Computed values

r2SCAN meta-GGA gives ordered MoAs0.5P0.5 (Pmc21, orthorhombic) an average distance d_avg from P to the 8 nearest atoms of 2.635 Å.
GGA-PBEsol gives ordered Sr3As0.5P1.5 (Cm, monoclinic) an average distance d_avg from P to the 8 nearest atoms of 3.189 Å and an average distance d_avg from As to the 8 nearest atoms of 3.214 Å.